Task: estimate the rev-vdW-DF2 result for the NH₃* + F* → NH₂* + HF* step on the (110) surface of W (remark: not checked against measurements).
Answer: reaction energy at infinite separation of the adsorbed species 0.74 eV

Task: estimate the RPBE//rev-vdW-DF2 result for the dissociation step *CHOH → *CH + *OH on the (110) facet of CoAl terminated by both Al and Co (remark: not checked against measurements).
Answer: reaction energy at infinite separation of the adsorbed species -1.05 eV